CoSr2B2O6 [C2/m, #12]
functional: r2SCAN
atomic volume: 11.4 Å3/atom

ordered SnSi2.5Ge1.5C2 [R3m, #160]
functional: r²SCAN+rVV10
lattice constant a: 3.196 angstrom
c: 78.48 angstrom
mass density: 4.620 g/cc
mean nearest-neighbour distance: 2.099 angstrom
shortest Si–neighbor distance in the first coordination shell: 1.799 angstrom
longest Si bond length in the first coordination shell: 2.481 angstrom

AlCu2AgTe4 [I-42m, #121]
functional: vdW-DF-cx
theoretical VBM–CBM gap: 0.00 eV

ordered NiGe0.25Si0.75 [P4mm, #99]
functional: HSE06
mean density of states in a window of roughly ±0.2 eV centred on E_F: 0.225 states/eV per atom

SrPbF6 (strontium hexafluoroplumbate) [R-3, #148]
functional: rev-vdW-DF2
theoretical E_g (direct): 2.989 eV

ReHf2S3Se3 [Cm, #8], (001) plane strained biaxially by +1%
functional: MS1
mean density of states in a window of roughly ±0.2 eV centred on E_F: 0.170 states/eV per atom

ScSbSe3 [Cc, #9]
functional: r2SCAN
theoretical VBM–CBM gap: 0.53 eV

Cd2HfZrN4 [P2/m], on the lattice of Mg2HfZrN4
functional: LDA (VWN)
theoretical E_g (direct): 1.988 eV

Y4SrS5 [R-3m, #166]
functional: LDA
theoretical VBM–CBM gap: 0.00 eV

montroydite (mercuric oxide), ε_biax = -2.4% in the (010) plane, all other strains zero
functional: LMBJ
theoretical E_g (direct): 2.494 eV

PuCeBa2O6 [Fm-3m, #225]
functional: r2SCAN
highest spin moment of any atom: 4.139 Bohr magnetons

CdBeGe2As4 [I-42m, #121]
functional: PBEsol
atomic volume: 22.1 Å3/atom

C26H17F2NO4 [P-1, #2]
functional: HSE06+D3(BJ)
theoretical VBM–CBM gap: 3.75 eV

Au2YbLiP2 [P-3m1, #164]
functional: PET-OMat-S (machine-learned potential)
E_f: -0.72 eV/atom

Sn2Mn2Ba [I4/mmm, #139]
functional: vdW-DF-cx
atomic volume: 24.5 Å3/atom

Pt2P [P4/mmm, #123]
functional: MACE-MPA-0 (machine-learned potential)
incompressibility: 171 GPa

C6N6O3 [P2_1, #4], (001) plane strained biaxially by +0.75%
functional: r²SCAN+D3(BJ)
remark: doubtful: the cell may not be fully relaxed
perpendicular strain ε_⊥ along the (001) normal: -0.801 %

Hf3GeN [Cmcm, #63], (100) plane strained biaxially by +0.8%
functional: PET-MAD-S 1.6 (machine-learned potential)
total energy per atom referenced to zero strain: 2.192 meV atom⁻¹
average of the two in-plane principal stresses (tension taken as positive): 2.618 GPa

PdSrSb [P6_3/mmc, #194]
functional: HSE06
mean density of states in a window of roughly ±0.2 eV centred on E_F: 0.445 states/eV per atom

cubic perovskite BaNbO3 [Pm-3m]
functional: SCAN+rVV10
mean density of states in a window of roughly ±0.2 eV centred on E_F: 0.249 states/eV per atom

AgSb2Se4 [R-3m]
functional: rev-vdW-DF2
atomic volume: 24.8 Å3/atom

CoLaGe [P4/nmm, #129], alternating spin-up and spin-down (110) planes
functional: HSE06
magnetization M: 0.00 μB per atom

CaF2 (calcium fluoride) [P6_3/mmc, #194], pressure: 4 GPa
functional: HSE06
theoretical VBM–CBM gap: 8.44 eV
experimental value: CaF2 (Fm-3m) at ambient pressure: band gap 12.0 eV (approximate value)

CsOsF6 (cesium hexafluoroosmate(V)) [R-3m, #166], uniaxial strain ∥ [1-100]: +1%, transverse dimensions constant
functional: HSE06
remark: doubtful
conduction-band effective mass: 6.23 m_0